At the r²SCAN+rVV10 level, Ag2InSbS4 (010) (#31) (Ag2S2 termination above Sb) shows a surface energy of 0.32 J/m2.
According to r²SCAN+rVV10, CuGa4AlTe8 (001) (#111) (half a layer of Cu termination above 2 Te) has a surface energy of 0.37 J/m2.
According to r²SCAN, the (010) surface of SrV3O9 (C2221) (ending in 2 O over 2 V) has a surface energy of 0.18 J/m2.
At the r²SCAN+rVV10 level, anti-Th3P4-type Pr4Bi3 (110) (half a layer of Pr termination above Bi) shows a surface energy of 1.07 J/m2.
According to r²SCAN, the (110) surface of CoAsS (Pmn21) (ending in AsS over 2 Co) has a surface energy of 0.94 J/m2.
According to r²SCAN+rVV10, the (110) surface of rock-salt CsH (Fm-3m) (ending in CsH over CsH) has a surface energy of 0.29 J/m2.
At the r²SCAN+rVV10 level, As2Te3O11 (010) (#2) (O termination above Te, half a layer of O and As) shows a surface energy of 0.54 J/m2.
At the r²SCAN+rVV10 level, the (010) surface of Sr2GeSe2S2 (Ama2) (ending in half a plane of Sr over S) shows a surface energy of 0.66 J/m2.
According to r²SCAN, the (111) surface of EuHg (Pm-3m) (ending in half a plane of Hg over Eu) has a surface energy of 0.75 J/m2.
At the r²SCAN level, B2 ZrIr (100) (half a layer of Ir termination above Zr) shows a surface energy of 1.86 J/m2.
At the r²SCAN level, ordered Sr2Mg0.5Zn0.5 (101) (#123) (Sr termination above Sr and MgZn) shows a surface energy of 0.58 J/m2.
According to r²SCAN, ZrIrSi (100) (#62) (Zr termination above Ir) has a surface energy of 2.54 J/m2.
According to r²SCAN, CoNi7Si8 (010) (#2) (Si termination above Ni, Si, Ni, Ni, Si and Co) has a surface energy of 2.01 J/m2.
According to r²SCAN, MnNi5 (131) (#65) (MnNi5 termination above MnNi5) has a surface energy of 2.15 J/m2.
According to r²SCAN, Ti2VC2 (001) (#12) (V termination above TiC) has a surface energy of 2.53 J/m2.
According to r²SCAN, the (110) surface of LiSr2Fe2N3 (C2/c) (ending in half a plane of N over LiSrFe) has a surface energy of 1.12 J/m2.